MoKO3 [Pm-3m, #221] | PBEsol | ion-to-ion electron-transfer cost over the orbitals' spread due to hopping 0.52